Calculated properties

triclinic C16H4Cl4N4 (P-1), +1% biaxial strain in the (010) plane, other dimensions held by HSE06+D3(BJ) -> computed minimum direct band gap 2.304 eV